Simulation summary

compound  space group  system  method  remark  ¹⁷⁷Hf Fermi contact hyperfine interaction [MHz]  ¹⁷⁷Hf dipolar HFC A_dip (A∥ = A_iso + 2A_dip) [MHz]
o-hafnium oxide  Pca2_1, no. 29  nearest-neighbor Ta(Hf)–Al(Hf) pair, charge +1, spin 1/2, about C1 symmetry, nucleus: Hf with 7 O at 2.01 to 2.33 Å, 2.33 Å from the atom with the most spin  HSE06  the electron may be partly the host's own; the isotropic part lacks core polarization  -8.48  -0.17